Simulation summary

According to HSE06 hybrid DFT, interstitial N neighboring a Mn-for-Ga substitution in gallium nitride (charge 0, spin 5/2, about C1 symmetry, nucleus: Ga with 4 N at 1.91 to 1.98 Å, 3.36 Å from the atom with the most spin) (remark: a state with opposed spins is lower; not HSE06's ground state; the isotropic part lacks core polarization) has a principal ⁶⁹Ga hyperfine value (smallest in size) of 25.7 MHz, a principal ⁶⁹Ga hyperfine value (middle in size) of 26.3 MHz and a principal ⁶⁹Ga hyperfine value (largest in size) of 38.5 MHz.